DFT results

[MACE-MPA-0+D3(BJ) (machine-learned potential)] C5H5N3O in P-1, No. 2, at 6 GPa: lowest zone-centre optic mode frequency (negative when imaginary) = 65.45 cm-1
[PBEsol] Ag2Zn3Tl3 in R32, No. 155: lowest zone-centre optic mode frequency (negative when imaginary) = 19.60 cm-1
[PBEsol] Rh2ZnNiBi8 in I4/mmm, No. 139: lowest zone-centre optic mode frequency (negative when imaginary) = 38.77 cm-1
[PET-MAD-S 1.6+D3(BJ) (machine-learned potential)] C22H14N2 in P2_1/c, No. 14: lowest zone-centre optic mode frequency (negative when imaginary) = 35.32 cm-1
[EAM (force field)] CoAg in P2_1/m, No. 11 (remark: doubtful): lowest zone-centre optic mode frequency (negative when imaginary) = 57.20 cm-1
[PET-OMat-S (machine-learned potential)] Cu2GeSe3 in Cmc2_1, No. 36: lowest zone-centre optic mode frequency (negative when imaginary) = 42.77 cm-1
[PET-OMAD-S (machine-learned potential)] RbSbSeTe in R3m, No. 160: lowest zone-centre optic mode frequency (negative when imaginary) = 54.45 cm-1
[PBEsol] BaCa2Al in Cmcm, No. 63: lowest zone-centre optic mode frequency (negative when imaginary) = 49.66 cm-1
[HSE03] ordered Ba3Mg0.5Hg0.5 in I4/mmm, No. 139: lowest zone-centre optic mode frequency (negative when imaginary) = 27.95 cm-1
[PET-OMat-S (machine-learned potential)] MnFe2Pt2Ni5 in P4mm: lowest zone-centre optic mode frequency (negative when imaginary) = 48.09 cm-1
[PBEsol] InAl2C in P6_3/mmc, No. 194: lowest zone-centre optic mode frequency (negative when imaginary) = 42.42 cm-1
[PET-OMat-S (machine-learned potential)] UAg2Si2 in I4/mmm, No. 139: lowest zone-centre optic mode frequency (negative when imaginary) = 93.41 cm-1
[PBEsol] Li2GeBr4 in I4/mmm, No. 139: lowest zone-centre optic mode frequency (negative when imaginary) = -167.1 cm-1
[rVV10] C18H10F2N2O4 in P-1, No. 2, at 3 GPa: lowest zone-centre optic mode frequency (negative when imaginary) = 72.13 cm-1
[r2SCAN+D3(BJ)] C18H16S2 in P2_1/c, No. 14, at 3 GPa: lowest zone-centre optic mode frequency (negative when imaginary) = 52.17 cm-1
[SevenNet-0 (machine-learned potential)] Ca2AlNbO6 in C2/m, No. 12: lowest zone-centre optic mode frequency (negative when imaginary) = 70.83 cm-1
[BEEF-vdW] Ca3Cu2Hg2P4 in P-3m1, No. 164: lowest zone-centre optic mode frequency (negative when imaginary) = 35.66 cm-1
[PBEsol] TiMnRu2 in P4/mmm, No. 123: lowest zone-centre optic mode frequency (negative when imaginary) = 142.7 cm-1
[PET-MAD-S 1.6 (machine-learned potential)] Ti2GeAs3 in P-4m2, No. 115: lowest zone-centre optic mode frequency (negative when imaginary) = 99.67 cm-1
[PET-OMat-S (machine-learned potential)] CaMoMnP2 in I-4m2: lowest zone-centre optic mode frequency (negative when imaginary) = 151.9 cm-1
[PET-MAD-S 1.6 (machine-learned potential)] In3AlN2Sb2 in Cm, No. 8: lowest zone-centre optic mode frequency (negative when imaginary) = 26.54 cm-1
[PBEsol] NaIn3 in Pm-3m, No. 221: lowest zone-centre optic mode frequency (negative when imaginary) = 67.02 cm-1
[SevenNet-0 (machine-learned potential)] FePd3Ni2 in Cmmm, No. 65: lowest zone-centre optic mode frequency (negative when imaginary) = 92.68 cm-1
[r2SCAN] Zn2SiTe4 in I-42m: lowest zone-centre optic mode frequency (negative when imaginary) = 59.68 cm-1